- Ge9Si5 in R3m, biaxially strained by +1.6% in the (0001) plane: MACE-MPA-0 (machine-learned potential) ΔE vs. the undeformed cell 5.667 meV atom⁻¹, ⟨σ_∥⟩ (tension positive) 2.474 GPa
- MnTl2GeTe4 in I-42m, biaxially strained by -2.4% in the (001) plane: SevenNet-0 (machine-learned potential) ΔE vs. the undeformed cell 4.060 meV atom⁻¹, ⟨σ_∥⟩ (tension positive) -0.849 GPa